- Y,Ce-codoped m-HfO2 (P21/c), 6.25% Y and 3.12% Ce per cation site, compensating V_O on 1.56% of O sites, unstressed, disorder represented by a single Hf29Y2CeO63 quasirandom cell: r2SCAN+rVV10 average effective coordination number of Y 6.7, average bond distance of Y to its bonded neighbors 2.261 Å, average effective coordination number of Hf 6.6, average bond distance of Hf to its bonded neighbors 2.125 Å, average effective coordination number of Ce 5.9, average bond distance of Ce to its bonded neighbors 2.243 Å
- Y-doped m-ZrO2 (P21/c), 6.25 cat% Y, with 1.56% compensating O vacancies, lattice-matched to the polar phase's (001) plane under -1% biaxial strain, own minimum-energy orientation, cation disorder from a single Zr30Y2O63 SQS: r2SCAN+rVV10 average effective coordination number of Y 6.8, average bond distance of Y to its bonded neighbors 2.257 Å, average effective coordination number of Zr 6.6, average bond distance of Zr to its bonded neighbors 2.128 Å, average effective coordination number of O 3.4, average bond distance of O to its bonded neighbors 2.133 Å
- charge-compensated Y-doped tetragonal HfO2 (P42/nmc) with Y on 6.25% of cation sites and vacancies on 1.56% of O sites, lattice-matched to the polar phase's (111) plane under +3% biaxial strain, own minimum-energy orientation, cation disorder from a single Hf30Y2O63 SQS: r2SCAN+rVV10 (remark: the tetragonal cell is distorted, and is tetragonal only on average) average effective coordination number of Y 7.3, average bond distance of Y to its bonded neighbors 2.324 Å, average effective coordination number of Hf 6.5, average bond distance of Hf to its bonded neighbors 2.132 Å, average effective coordination number of O 3.3, average bond distance of O to its bonded neighbors 2.142 Å
- polar orthorhombic (Pca21) Hf0.5Zr0.5O2 with Y on 6.25% of the cation sites and compensating vacancies on 1.56% of the O sites, clamped to the polar phase's (111) plane at +1% biaxial strain, in its own lowest orientation, one quasi-random Hf15Zr15Y2O63 cell: r2SCAN+rVV10 average effective coordination number of Y 6.4, average bond distance of Y to its bonded neighbors 2.266 Å, average effective coordination number of Hf 6.7, average bond distance of Hf to its bonded neighbors 2.137 Å, average effective coordination number of Zr 6.6, average bond distance of Zr to its bonded neighbors 2.147 Å
- monoclinic Hf0.5Zr0.5O2, space group P21/c, with Y on 6.25% and Ta on 6.25% of cation sites, lattice-matched to the polar phase's (001) plane under 0% biaxial strain, own minimum-energy orientation, cation disorder from a single Hf14Zr14Y2Ta2O64 SQS: r2SCAN+rVV10 average effective coordination number of Y 6.7, average bond distance of Y to its bonded neighbors 2.247 Å, average effective coordination number of Hf 6.7, average bond distance of Hf to its bonded neighbors 2.127 Å, average effective coordination number of Zr 6.7, average bond distance of Zr to its bonded neighbors 2.140 Å
- perovskite-phase LaYO3, unstressed Pnma phase: r2SCAN+rVV10 (remark: not checked against measurements) effective CN of Y atoms 6, maximum Y displacement from the ideal position 0.00 Å, maximum O displacement from the ideal position 0.84 Å
- Hf0.5Zr0.5O2 (polar orthorhombic Pca2₁) doped with Y on 6.25% of the cation sublattice and charge-balanced by vacancies on 1.56% of O sites, unstressed, disorder represented by a single Hf15Zr15Y2O63 quasirandom cell: r2SCAN+rVV10 average effective coordination number of Y 6.4, average bond distance of Y to its bonded neighbors 2.257 Å, average effective coordination number of Hf 6.7, average bond distance of Hf to its bonded neighbors 2.131 Å, average effective coordination number of Zr 6.6, average bond distance of Zr to its bonded neighbors 2.142 Å
- charge-compensated Y-doped tetragonal ZrO2 (P42/nmc) with Y on 12.5% of cation sites and vacancies on 3.12% of O sites, lattice-matched to the polar phase's (001) plane under +2% biaxial strain, own minimum-energy orientation, cation disorder from a single Zr28Y4O62 SQS: r2SCAN+rVV10 (remark: the tetragonal cell is distorted, and is tetragonal only on average) average effective coordination number of Y 6.9, average bond distance of Y to its bonded neighbors 2.329 Å, average effective coordination number of Zr 6.3, average bond distance of Zr to its bonded neighbors 2.146 Å, average effective coordination number of O 3.3, average bond distance of O to its bonded neighbors 2.163 Å